Relaxed structures from a DFT study of a Ga vacancy near the interface of Si3N4 on the polar faces of Al0.25Ga0.75N

They can include metastable forms and reference structures, such as a clean host or a free molecule. Learned potentials proposed many of the starting structures, and made any amorphous part.

A periodic cell (Al20Ga54H21N146Si50, charge -1, net moment 2 μB), relaxed in r2SCAN:
291
Lattice="11.4786 0 0 -0.4415 11.4701 0 -0.3003 -0.2072 23.7841" pbc="T T T"
H 7.269 10.329 0.019
N 10.198 1.203 0.471
N 0.042 6.635 0.53
N 9.174 4.411 0.677
N 6.992 1.983 0.778
N 3.832 2.719 0.834
N 0.752 3.525 0.833
N 6.094 5.029 0.761
N 2.127 8.904 0.831
N 10.562 9.684 0.818
N 4.305 11.083 0.778
N 1.637 0.418 0.923
N 3.104 5.809 0.903
N 8.305 7.374 0.916
N 5.244 8.049 0.899
N 7.468 10.428 1.004
Ga 8.741 2.504 1.255
Ga 10.143 7.86 1.337
Al 9.251 10.971 1.319
Ga 6.537 0.284 1.434
Ga 3.354 0.898 1.441
Al 0.41 1.682 1.36
Ga 5.69 3.192 1.402
Ga 10.955 4.873 1.407
Al 4.76 6.273 1.444
Ga 1.797 7.049 1.371
Al 0.842 10.191 1.412
Ga 2.58 4.113 1.465
Ga 7.837 5.576 1.452
Ga 6.985 8.634 1.544
Ga 3.9 9.331 1.501
N 9.226 10.942 3.231
N 0.364 1.753 3.26
N 8.793 2.521 3.256
N 10.969 4.851 3.305
N 4.836 6.332 3.346
N 1.729 7.116 3.344
N 10.102 7.847 3.291
N 0.862 10.079 3.319
N 6.524 0.214 3.377
N 3.486 0.96 3.379
N 5.663 3.327 3.352
N 2.578 4.071 3.4
N 7.83 5.55 3.368
N 6.947 8.619 3.448
N 3.895 9.322 3.422
Ga 1.679 0.449 3.926
Ga 10.109 1.25 3.95
Ga 6.997 2.023 3.941
Ga 10.548 9.653 3.93
Ga 3.882 2.781 3.982
Ga 0.823 3.522 4.027
Ga 9.217 4.295 3.965
Al 6.086 5.066 3.971
Al 3.046 5.842 3.977
Ga -0.025 6.607 3.991
Ga 8.332 7.348 3.978
Al 5.213 8.073 4.023
Al 2.133 8.848 4.004
Ga 7.455 10.438 3.973
Ga 4.336 11.148 4.039
N 3.052 6.026 5.796
N 1.682 0.455 5.897
N 10.083 1.205 5.897
N 7.002 1.963 5.91
N 4.06 2.591 5.878
N 0.623 3.487 5.891
N 9.234 4.321 5.912
N 6.112 5.056 5.858
N -0.032 6.566 5.941
N 8.338 7.371 5.915
N 5.22 8.152 5.898
N 2.145 8.88 5.904
N 10.528 9.652 5.882
N 7.418 10.463 5.923
N 4.369 11.119 5.99
Al 6.543 0.219 6.53
Ga 8.785 2.509 6.506
Ga 5.7 3.292 6.548
Al 11.008 4.796 6.519
Ga 7.869 5.572 6.497
Ga 4.742 6.316 6.505
Al 1.739 7.079 6.481
Ga 10.12 7.869 6.526
Ga 6.979 8.652 6.503
Al 3.889 9.349 6.516
Ga 0.822 10.148 6.549
Ga 9.205 10.914 6.541
Ga 3.426 0.932 6.579
Ga 0.39 1.761 6.551
N 6.536 0.216 8.439
N 10.982 4.798 8.427
N 7.823 5.559 8.44
N 1.718 7.106 8.384
N 3.921 9.324 8.415
N 3.421 0.985 8.537
N 0.412 1.688 8.539
N 8.763 2.503 8.457
N 5.644 3.285 8.502
N 4.836 6.319 8.481
N 10.106 7.912 8.476
N 6.949 8.629 8.455
N 0.841 10.195 8.532
N 9.209 10.911 8.499
N 2.615 3.995 8.71
Ga 9.196 4.317 9.024
Ga 3.025 5.836 9.048
Ga -0.037 6.603 9.023
Ga 8.316 7.362 9.013
Al 5.225 8.088 9.022
Ga 10.088 1.232 9.106
Ga 6.993 1.996 9.089
Al 3.929 2.723 9.101
Ga 0.811 3.508 9.104
Al 6.104 5.04 9.052
Ga 2.149 8.859 9.106
Ga 7.428 10.407 9.082
Ga 4.312 11.122 9.063
Al 1.712 0.454 9.176
Ga 10.557 9.691 9.185
N 6.129 5.002 10.95
N 8.343 7.382 10.927
N 5.212 8.088 10.916
N 3.914 2.752 11.013
N 9.19 4.313 10.955
N 2.965 5.847 11.031
N -0.02 6.644 10.953
N 7.431 10.41 11.049
N 4.264 11.045 11.009
N 1.69 0.455 11.109
N 10.067 1.293 11.058
N 7.043 1.978 11.067
N 0.807 3.491 11.141
N 2.178 8.808 11.083
N 10.557 9.755 11.214
Ga 10.965 4.867 11.52
Ga 4.779 6.273 11.547
Ga 6.466 0.165 11.588
Al 8.788 2.579 11.578
Ga 5.678 3.231 11.63
Ga 7.86 5.621 11.58
Ga 10.098 7.901 11.6
Ga 6.982 8.596 11.56
Al 3.927 9.264 11.601
Ga 3.481 0.962 11.714
Al 0.348 1.707 11.657
Al 1.668 7.071 11.669
Ga 9.131 11.024 11.75
Ga 2.601 4.058 11.76
Ga 0.941 10.116 11.865
H 0.218 1.505 13.236
H 3.757 1.13 13.299
N 6.09 0.002 13.421
N 8.939 2.945 13.388
N 10.788 5.204 13.453
N 8.07 5.772 13.501
N 5.001 6.112 13.452
N 1.391 7.151 13.548
N 9.989 7.82 13.497
N 6.976 8.284 13.452
N 2.948 4.273 13.648
N 4.054 8.693 13.557
N 5.573 3.144 13.728
N 9.016 -0.001 13.807
N 1.571 9.831 13.82
H -0.02 4.537 13.865
Si 9.144 4.567 13.932
H 4.258 9.629 13.947
H 6.544 3.394 13.951
Si 8.391 7.417 14.005
Si 5.485 7.619 14.04
Si -0.217 6.842 14.113
Si 4.549 4.657 14.204
H 0.436 2.65 14.287
Si 2.38 8.343 14.314
Si 5.589 1.339 14.436
H 9.315 10.972 14.355
Si 6.951 11.185 14.485
Si 8.831 1.721 14.565
N 0.547 3.386 15
N 7.249 1.386 15.141
Si 2.168 3.898 15.11
Si 0.891 10.603 15.111
N 1.519 0.805 15.377
N 10.665 10.648 15.536
N 9.198 4.322 15.602
N 3.363 2.738 15.704
N 8.46 7.859 15.715
N 4.65 0.461 15.77
N 10.087 1.836 15.771
N 5.684 7.656 15.754
N 6.583 10.178 15.79
N 4.702 4.837 15.939
N -0.387 6.795 15.868
Si 10.612 3.457 16.024
N 2.801 8.046 16.007
Si -0.107 0.809 16.136
Si 3.017 1.177 16.142
H 9.043 5.117 16.207
N 1.945 5.253 16.241
Si 7.03 8.59 16.295
Si 9.802 7.587 16.749
Si 4.366 7.929 16.747
Si 4.533 3.346 16.833
N 1.28 10.023 16.754
Si 5.263 10.865 16.778
H 6.417 2.066 16.919
Si 3.437 5.395 17.049
Si 0.496 5.753 17.002
Si -0.371 10.201 17.156
N 4.24 9.575 17.386
N 11.07 4.209 17.465
Si 2.504 9.164 17.453
N 5.692 2.368 17.576
H 6.81 6.047 17.688
N 2.589 1.352 17.789
N 10.295 8.918 17.795
N -0.15 0.318 17.863
N 9.396 6.435 17.941
N 4.05 6.701 17.95
N 6.848 0.124 18.032
N 3.487 4.005 18.049
N 7.079 8.769 18.009
H 2.031 0.617 18.195
N 0.604 6.747 18.439
H 8.742 2.138 18.504
Si 7.925 5.992 18.647
Si 7.366 10.362 18.736
Si 2.667 2.734 18.792
Si 10.058 3.887 18.904
Si 5.909 1.281 19.008
N 9.639 2.206 18.979
N 8.351 4.428 19.192
Si 10.566 6.512 19.225
N 2.103 8.849 19.19
Si 10.358 0.686 19.282
N 8.973 10.673 19.362
Si 10.105 9.297 19.499
Si 6.498 8.127 19.574
Si 4.271 6.277 19.674
N 4.973 -0.06 19.808
N 1.293 3.027 19.82
Si 1.602 7.267 19.795
N 10.926 4.977 19.928
N 3.811 2.304 19.975
N 5.422 4.904 20.01
N 2.562 5.859 20.127
N 7.496 6.862 20.099
N 4.89 7.924 20.124
N 6.397 2.479 20.227
N 9.897 7.771 20.17
N 6.635 9.756 20.174
Si 7.109 4.046 20.294
N 2.138 0.321 20.364
Si 1.715 10.065 20.437
Si 1.119 4.653 20.47
N -0.031 9.891 20.452
Si 4.892 3.373 20.611
Si 3.771 0.744 20.653
Si 4.778 9.741 20.66
Si 1.123 1.598 20.911
N 10.984 0.936 20.998
H -0.391 10.705 20.967
Si 8.694 7.372 21.324
N 0.703 7.368 21.41
H 0.162 8.232 21.371
N 3.135 9.881 21.53
Si 7.258 10.097 21.775
N 8.364 0.285 22.015
N 7.347 4.322 22.03
N 0.769 4.83 22.178
N 9.544 6.029 22.21
N 8.205 8.749 22.169
N 4.07 0.946 22.329
N 4.507 3.65 22.264
N 5.527 10.152 22.26
H 7.564 0.824 22.369
Si 9.804 1.259 22.386
N 1.668 2.301 22.39
N 10.107 3.038 22.374
H 5.474 6.139 22.385
Si -0.164 6.244 22.507
Si 8.956 4.405 22.692
Si 5.765 4.752 22.799
Si 4.047 10.833 22.817
Si 3.422 2.417 22.902
Si 0.37 3.353 22.901
H 1.907 8.682 23.594
H 10.211 9.454 23.578
H 7.947 7.321 23.69
H 4.971 7.908 23.663

A periodic cell (Al20Ga54H21N146Si50, charge +2, net moment 1 μB), relaxed in r2SCAN:
291
Lattice="11.4786 0 0 -0.4415 11.4701 0 -0.3003 -0.2072 23.7841" pbc="T T T"
H 7.208 10.379 0.019
N 10.173 1.214 0.472
N 0.007 6.649 0.512
N 9.156 4.415 0.669
N 6.955 2.013 0.822
N 3.817 2.731 0.826
N 0.715 3.529 0.821
N 6.075 5.033 0.755
N 2.114 8.948 0.814
N 10.546 9.708 0.811
N 4.286 11.111 0.792
N 8.272 7.389 0.905
N 5.221 8.085 0.874
N 1.637 0.452 0.974
N 7.438 10.453 1.001
Ga 8.721 2.511 1.238
N 3.061 5.825 1.273
Ga 1.694 7.141 1.302
Ga 10.101 7.887 1.305
Al 9.221 10.99 1.299
Ga 6.511 0.305 1.438
Al 0.368 1.687 1.356
Ga 5.651 3.211 1.427
Ga 2.506 3.998 1.436
Ga 10.921 4.885 1.385
Ga 7.83 5.584 1.429
Al 4.828 6.314 1.383
Al 0.815 10.227 1.411
Ga 3.354 0.928 1.475
Ga 6.971 8.666 1.529
Ga 3.886 9.371 1.5
Al 3.02 5.859 3.229
N 9.196 10.95 3.221
N 0.324 1.77 3.258
N 8.759 2.533 3.254
N 10.937 4.874 3.287
N 4.839 6.365 3.343
N 10.072 7.867 3.274
N 0.838 10.105 3.324
N 6.495 0.228 3.387
N 5.598 3.346 3.411
N 2.522 4.073 3.411
N 7.802 5.562 3.355
N 1.69 7.167 3.361
N 6.915 8.634 3.444
N 3.87 9.354 3.432
N 3.47 1.04 3.457
Ga 1.65 0.484 3.913
Ga 10.071 1.256 3.937
Ga 6.968 2.036 3.93
Ga 9.187 4.299 3.942
Ga 8.303 7.359 3.949
Ga 10.517 9.672 3.912
Ga 0.755 3.534 4.022
Al 6.073 5.078 3.961
Ga -0.072 6.622 3.955
Al 5.187 8.103 3.998
Al 2.11 8.89 3.985
Ga 7.43 10.456 3.959
Ga 3.824 2.86 4.099
Ga 4.314 11.192 4.055
N 1.676 0.478 5.891
N 10.05 1.197 5.883
N 6.956 1.966 5.907
N 0.612 3.505 5.875
N 9.212 4.314 5.893
N 6.112 5.043 5.853
N -0.081 6.572 5.913
N 8.294 7.371 5.896
N 5.136 8.111 5.891
N 2.139 8.869 5.896
N 10.511 9.657 5.873
N 7.381 10.457 5.917
N 4.327 11.166 6.011
N 3.796 2.926 6.189
Al 6.524 0.223 6.548
Ga 0.354 1.777 6.52
Ga 8.764 2.499 6.502
Al 10.981 4.773 6.494
Ga 7.909 5.563 6.505
Ga 10.043 7.899 6.527
Ga 6.974 8.671 6.513
Al 3.865 9.386 6.546
Ga 9.179 10.92 6.545
Ga 3.388 0.985 6.631
Ga 5.721 3.276 6.594
Ga 5.039 6.361 6.633
Al 1.434 7.331 6.592
Ga 0.777 10.209 6.559
N 3.151 4.063 6.836
N 2.822 3.925 8.24
N 6.549 0.201 8.446
N 8.788 2.488 8.445
N 11.017 4.784 8.393
N 7.848 5.545 8.435
N 1.749 7.06 8.362
N 6.95 8.615 8.448
N 3.93 9.308 8.42
N 0.441 1.666 8.502
N 5.701 3.265 8.525
N 4.871 6.307 8.502
N 10.119 7.896 8.463
N 0.854 10.163 8.521
N 9.22 10.897 8.493
N 3.44 0.958 8.565
Ga 0.87 3.483 9.002
Ga 9.227 4.29 9.032
Ga 3.059 5.773 9.04
Ga -0.053 6.57 9.045
Ga 8.325 7.35 9.032
Ga 10.111 1.218 9.108
Ga 7.037 1.968 9.121
Al 3.999 2.673 9.123
Al 6.161 4.999 9.106
Al 5.24 8.105 9.071
Ga 2.175 8.857 9.148
Ga 7.443 10.401 9.105
Ga 4.335 11.106 9.098
Al 1.725 0.428 9.187
Ga 10.561 9.68 9.209
N 9.222 4.297 10.947
N 0.003 6.63 10.943
N 8.361 7.369 10.928
N 5.225 8.074 10.934
N 10.095 1.281 11.049
N 3.933 2.746 10.994
N 0.877 3.491 11.02
N 6.156 4.985 10.972
N 2.986 5.804 10.976
N 4.283 11.028 11.024
N 1.7 0.424 11.092
N 7.067 1.962 11.078
N 2.2 8.782 11.086
N 7.448 10.397 11.056
N 10.572 9.738 11.213
Ga 11.005 4.839 11.51
Ga 6.484 0.153 11.616
Al 0.386 1.71 11.615
Al 8.815 2.563 11.59
Ga 7.893 5.608 11.603
Ga 4.8 6.254 11.564
Ga 10.115 7.887 11.617
Ga 7.004 8.584 11.585
Al 3.946 9.255 11.642
Ga 3.482 0.943 11.726
Ga 5.699 3.208 11.662
Al 1.692 7.042 11.673
Ga 2.629 4.03 11.774
Ga 9.148 11.017 11.778
Ga 0.953 10.095 11.892
H 0.29 1.6 13.197
H 3.679 1.109 13.29
N 6.107 0.007 13.438
N 8.96 2.932 13.388
N 10.821 5.176 13.436
N 8.095 5.756 13.506
N 5.004 6.103 13.453
N 1.416 7.13 13.538
N 10.01 7.798 13.5
N 6.993 8.264 13.458
N 2.961 4.262 13.643
N 4.071 8.687 13.566
N 5.592 3.132 13.734
N 9.04 -0.015 13.805
N 1.578 9.812 13.814
H 0.004 4.511 13.874
Si 9.171 4.551 13.938
H 6.562 3.391 13.956
Si 8.411 7.402 14.02
H 4.271 9.617 13.973
Si -0.193 6.82 14.117
Si 5.5 7.607 14.054
Si 4.562 4.646 14.216
H 0.457 2.648 14.298
Si 2.393 8.326 14.322
H 9.339 10.961 14.366
Si 5.636 1.339 14.478
Si 6.976 11.173 14.497
Si 8.859 1.715 14.575
N 0.563 3.385 15.009
Si 2.183 3.892 15.119
Si 0.903 10.593 15.11
N 7.285 1.377 15.161
N 1.535 0.796 15.368
N 10.677 10.639 15.53
N 9.222 4.312 15.604
N 3.383 2.733 15.703
N 8.474 7.849 15.719
N 4.672 0.461 15.776
N 10.112 1.829 15.772
N 5.697 7.644 15.761
N 6.599 10.167 15.796
N 4.716 4.831 15.944
N -0.372 6.778 15.866
Si 10.632 3.449 16.038
N 2.814 8.037 16.008
Si -0.087 0.798 16.139
Si 3.031 1.173 16.14
H 9.049 5.102 16.211
N 1.96 5.25 16.24
Si 7.045 8.579 16.305
N 1.289 10.013 16.748
Si 4.545 3.34 16.843
Si 9.817 7.574 16.751
Si 4.377 7.922 16.753
Si 5.275 10.855 16.785
H 6.44 2.071 16.943
Si 0.51 5.741 17.007
Si 3.449 5.39 17.053
Si -0.362 10.188 17.151
N 4.249 9.569 17.389
N 11.086 4.202 17.479
Si 2.514 9.16 17.455
N 5.704 2.365 17.591
H 6.813 6.035 17.689
N 2.595 1.348 17.786
N 10.306 8.905 17.796
N -0.14 0.304 17.863
N 9.404 6.423 17.942
N 6.853 0.113 18.039
N 4.058 6.696 17.956
N 7.083 8.759 18.017
N 3.495 4.001 18.055
H 2.034 0.611 18.187
N 0.611 6.739 18.444
H 8.758 2.134 18.48
Si 7.93 5.986 18.647
Si 7.371 10.352 18.744
Si 2.665 2.729 18.788
Si 10.066 3.88 18.913
Si 5.918 1.268 19.014
N 9.643 2.199 18.978
N 8.357 4.422 19.201
Si 10.569 6.507 19.225
N 2.109 8.848 19.195
Si 10.358 0.675 19.27
N 8.978 10.662 19.363
Si 10.111 9.289 19.496
Si 6.494 8.119 19.576
Si 4.272 6.276 19.677
N 4.975 -0.07 19.821
N 1.292 3.024 19.823
Si 1.608 7.266 19.79
N 10.932 4.976 19.943
N 3.797 2.302 19.985
N 5.423 4.901 20.028
N 2.565 5.856 20.138
N 7.493 6.855 20.102
N 4.887 7.919 20.136
N 6.39 2.47 20.241
N 9.898 7.764 20.174
N 6.632 9.747 20.184
Si 7.104 4.038 20.284
N 2.136 0.314 20.367
Si 1.712 10.06 20.439
Si 1.132 4.653 20.464
N -0.032 9.881 20.462
Si 3.768 0.741 20.648
Si 4.885 3.368 20.607
Si 4.775 9.73 20.666
Si 1.12 1.591 20.902
N 10.98 0.934 20.999
H -0.394 10.695 20.975
Si 8.685 7.372 21.316
N 0.704 7.37 21.416
H 0.168 8.239 21.372
N 3.128 9.872 21.548
Si 7.256 10.084 21.779
N 8.357 0.279 22.008
N 7.336 4.315 22.031
N 0.782 4.835 22.193
N 9.532 6.023 22.208
N 8.2 8.736 22.19
H 7.54 0.842 22.271
N 4.066 0.945 22.331
N 4.487 3.655 22.268
N 5.522 10.142 22.281
Si 9.793 1.257 22.355
N 1.652 2.294 22.397
N 10.094 3.039 22.369
H 5.456 6.143 22.403
Si -0.185 6.242 22.464
Si 8.944 4.405 22.674
Si 5.762 4.744 22.773
Si 4.038 10.834 22.813
Si 3.409 2.41 22.88
Si 0.347 3.349 22.874
H 4.965 7.993 23.641
H 1.897 8.762 23.576
H 10.197 9.479 23.569
H 7.914 7.356 23.676

A periodic cell (Al20Ga54H21N146Si50, net moment 1 μB), relaxed in r2SCAN:
291
Lattice="11.4786 0 0 -0.4415 11.4701 0 -0.3003 -0.2072 23.7841" pbc="T T T"
H 7.226 10.394 0.018
N 10.181 1.218 0.474
N 0.02 6.654 0.515
N 9.159 4.425 0.677
N 6.957 2.023 0.82
N 3.818 2.739 0.837
N 0.727 3.537 0.832
N 6.08 5.037 0.763
N 2.12 8.95 0.811
N 10.553 9.709 0.819
N 4.293 11.117 0.792
N 8.285 7.391 0.912
N 5.233 8.09 0.866
N 1.643 0.455 0.952
N 7.449 10.462 1
Ga 8.719 2.522 1.266
N 3.07 5.832 1.31
Ga 1.708 7.144 1.342
Ga 10.115 7.888 1.335
Al 9.233 10.993 1.318
Al 0.381 1.689 1.368
Ga 10.928 4.891 1.405
Al 4.83 6.324 1.417
Al 0.827 10.231 1.42
Ga 6.521 0.313 1.455
Ga 3.353 0.932 1.493
Ga 5.653 3.217 1.457
Ga 2.522 4.022 1.484
Ga 7.83 5.591 1.459
Ga 6.981 8.67 1.536
Ga 3.895 9.37 1.504
N 9.209 10.957 3.228
N 0.334 1.769 3.261
N 8.764 2.543 3.267
N 10.941 4.881 3.298
N 4.874 6.397 3.331
N 1.689 7.195 3.346
N 10.089 7.865 3.288
N 0.848 10.115 3.323
N 6.507 0.24 3.394
N 5.595 3.355 3.425
N 2.53 4.081 3.443
N 7.801 5.567 3.374
Al 3.044 5.891 3.358
N 6.942 8.648 3.438
N 3.883 9.365 3.42
N 3.472 1.039 3.459
Ga 1.655 0.482 3.946
Ga 10.532 9.672 3.932
Ga 10.079 1.262 3.955
Ga 6.968 2.049 3.96
Ga 0.756 3.536 4.041
Ga 9.188 4.316 3.976
Al 6.06 5.098 4.01
Ga -0.044 6.626 3.998
Ga 8.317 7.367 3.979
Al 5.215 8.129 4.032
Al 2.125 8.905 4.011
Ga 7.442 10.461 3.984
Ga 3.82 2.854 4.142
Ga 4.322 11.192 4.065
N 1.67 0.461 5.91
N 10.043 1.194 5.894
N 6.952 1.987 5.924
N 0.548 3.477 5.878
N 9.178 4.348 5.917
N 6.003 5.095 5.88
N 0.033 6.558 5.934
N 8.338 7.375 5.911
N 5.199 8.183 5.887
N 2.161 8.894 5.9
N 10.525 9.648 5.88
N 7.398 10.467 5.929
N 4.344 11.181 6.011
N 3.788 2.852 6.211
Ga 4.473 6.338 6.437
Ga 0.349 1.752 6.535
Ga 8.763 2.519 6.506
Al 10.977 4.794 6.502
Ga 7.799 5.594 6.502
Al 1.824 7.097 6.472
Ga 10.136 7.86 6.524
Ga 6.964 8.645 6.508
Al 3.899 9.385 6.525
Ga 9.188 10.903 6.547
Al 6.537 0.231 6.551
Ga 3.395 0.95 6.641
Ga 5.693 3.318 6.594
Ga 0.813 10.146 6.558
N 3.015 3.941 6.833
N 2.783 3.861 8.286
N 11.015 4.779 8.405
N 7.835 5.545 8.439
N 1.748 7.051 8.369
N 3.933 9.305 8.414
N 6.55 0.2 8.453
N 0.436 1.654 8.518
N 8.786 2.487 8.453
N 5.688 3.26 8.534
N 4.837 6.293 8.458
N 10.122 7.888 8.466
N 6.956 8.61 8.453
N 0.855 10.156 8.531
N 9.221 10.892 8.501
N 3.44 0.935 8.58
Ga 0.878 3.478 8.999
Ga 9.217 4.301 9.016
Ga 3.065 5.77 9.025
Ga -0.02 6.582 9.01
Ga 8.328 7.347 9.01
Al 5.232 8.054 9.01
Ga 10.107 1.214 9.103
Ga 7.029 1.974 9.109
Al 3.993 2.656 9.126
Al 6.117 5.031 9.05
Ga 2.17 8.822 9.107
Ga 7.44 10.386 9.09
Ga 4.336 11.084 9.089
Al 1.724 0.413 9.187
Ga 10.566 9.667 9.188
N 9.215 4.293 10.944
N 6.148 4.984 10.948
N -0.001 6.626 10.936
N 8.36 7.365 10.92
N 5.223 8.062 10.908
N 3.93 2.732 11.007
N 0.867 3.482 11.035
N 2.976 5.789 10.987
N 4.283 11.019 11.027
N 1.702 0.423 11.108
N 10.092 1.276 11.053
N 7.065 1.957 11.079
N 2.196 8.775 11.077
N 7.446 10.391 11.054
N 10.572 9.732 11.21
Ga 11 4.84 11.486
Ga 4.792 6.248 11.536
Ga 6.484 0.145 11.602
Al 0.381 1.707 11.615
Al 8.811 2.561 11.579
Ga 5.699 3.215 11.634
Ga 7.882 5.603 11.574
Ga 10.114 7.877 11.597
Ga 6.994 8.573 11.557
Al 3.944 9.237 11.605
Ga 3.491 0.935 11.722
Al 1.688 7.035 11.655
Ga 2.622 4.026 11.764
Ga 9.149 11.007 11.751
Ga 0.954 10.085 11.867
H 0.277 1.597 13.202
H 3.739 1.112 13.299
N 6.104 -0.003 13.432
N 8.957 2.93 13.384
N 10.815 5.178 13.428
N 5.001 6.099 13.443
N 6.988 8.264 13.447
N 8.089 5.755 13.493
N 1.413 7.128 13.535
N 10.005 7.798 13.492
N 2.955 4.256 13.645
N 4.067 8.679 13.555
N 5.585 3.133 13.73
N 9.031 -0.011 13.808
N 1.577 9.811 13.816
H 0.002 4.514 13.855
Si 9.168 4.552 13.921
H 4.271 9.616 13.944
H 6.556 3.389 13.951
Si 8.405 7.4 14.001
Si 5.496 7.604 14.037
Si -0.198 6.82 14.103
Si 4.558 4.645 14.203
H 0.45 2.651 14.29
Si 2.392 8.326 14.309
Si 5.614 1.335 14.449
H 9.33 10.963 14.358
Si 6.968 11.178 14.491
Si 8.848 1.713 14.567
N 0.56 3.38 15.011
Si 2.179 3.891 15.115
Si 0.902 10.591 15.107
N 7.269 1.38 15.152
N 1.532 0.795 15.372
N 10.676 10.641 15.532
N 9.218 4.317 15.592
N 3.375 2.732 15.708
N 8.47 7.849 15.711
N 4.664 0.459 15.775
N 10.102 1.83 15.773
N 5.694 7.646 15.752
N 6.597 10.171 15.795
N 4.71 4.831 15.938
N -0.375 6.781 15.861
Si 10.624 3.452 16.029
N 2.811 8.038 16.004
Si -0.093 0.802 16.133
Si 3.028 1.171 16.141
H 9.05 5.112 16.193
N 1.956 5.248 16.242
Si 7.041 8.58 16.294
Si 9.813 7.577 16.742
Si 4.375 7.923 16.743
Si 4.542 3.342 16.837
N 1.288 10.016 16.752
Si 5.272 10.858 16.778
H 6.427 2.063 16.927
Si 3.448 5.392 17.048
Si 0.505 5.745 17.001
Si -0.363 10.193 17.151
N 4.249 9.569 17.387
N 11.077 4.205 17.472
Si 2.513 9.159 17.45
N 5.702 2.367 17.584
H 6.814 6.04 17.688
N 2.593 1.35 17.79
N 10.303 8.91 17.791
N -0.143 0.31 17.863
N 9.402 6.43 17.94
N 6.852 0.118 18.037
N 4.058 6.698 17.951
N 7.082 8.762 18.012
N 3.496 4.004 18.053
H 2.03 0.616 18.192
N 0.61 6.742 18.44
H 8.761 2.135 18.473
Si 7.93 5.991 18.645
Si 7.37 10.356 18.738
Si 2.667 2.734 18.789
Si 10.064 3.884 18.909
Si 5.917 1.276 19.01
N 9.642 2.203 18.979
N 8.355 4.427 19.199
Si 10.569 6.511 19.222
N 2.109 8.85 19.193
Si 10.36 0.681 19.276
N 8.977 10.667 19.361
Si 10.11 9.293 19.492
Si 6.495 8.125 19.574
Si 4.273 6.279 19.673
N 4.974 -0.06 19.816
N 1.293 3.029 19.823
Si 1.606 7.269 19.79
N 10.931 4.978 19.938
N 3.8 2.309 19.985
N 5.423 4.905 20.021
N 2.565 5.861 20.134
N 7.495 6.861 20.099
N 4.888 7.924 20.132
N 6.391 2.478 20.236
N 9.899 7.769 20.17
N 6.633 9.754 20.179
Si 7.106 4.045 20.29
N 2.137 0.322 20.37
Si 1.715 10.066 20.437
Si 1.127 4.656 20.469
N -0.03 9.888 20.452
Si 4.886 3.375 20.612
Si 3.769 0.748 20.653
Si 4.776 9.741 20.665
Si 1.12 1.599 20.91
N 10.981 0.939 21.002
H -0.393 10.7 20.969
Si 8.689 7.375 21.317
N 0.704 7.373 21.412
H 0.167 8.241 21.369
N 3.132 9.883 21.541
Si 7.258 10.094 21.777
N 8.36 0.287 22.01
N 7.342 4.319 22.033
N 0.782 4.841 22.192
N 9.537 6.029 22.206
N 8.204 8.747 22.176
H 7.549 0.839 22.313
N 4.069 0.954 22.332
N 4.492 3.66 22.271
N 5.524 10.155 22.272
Si 9.797 1.264 22.378
N 1.659 2.305 22.397
N 10.101 3.047 22.375
H 5.467 6.137 22.399
Si -0.178 6.25 22.483
Si 8.948 4.411 22.689
Si 5.768 4.744 22.793
Si 4.043 10.845 22.823
Si 3.413 2.418 22.898
Si 0.357 3.358 22.892
H 4.976 7.99 23.634
H 1.9 8.755 23.574
H 10.203 9.477 23.578
H 7.93 7.338 23.684
